Computed values

Within RPBE//r2SCAN+rVV10, the etch reaction ZnF2(s) + 2 pyridine(g) → ZnF2(py)2(g) (py = pyridine) of ZnF2 bulk [P42/mnm] (remark: only r2SCAN+rVV10 has a lab check's verdict) is found to have an overall reaction energy per atom removed of 0.01 eV.